[DD-PBE0 on HSE06 geometries] 4H-CSi, Mg-Sc pair (Mg_Si–Sc_Si), 4H polytype, charge 0, spin 3/2, on the hexagonal site of Si and the quasi-cubic site of Si, about Cs symmetry, nucleus: Si with 4 C at 1.85 to 1.89 Å, 3.49 Å from the atom with the most spin, mean of 2 alike (remark: the ground state is unsure; the isotropic part lacks core polarization): ²⁹Si Fermi contact term = 7.67 MHz, ²⁹Si anisotropic HFCC A_aniso (A∥ = A_iso + 2A_aniso) = -0.48 MHz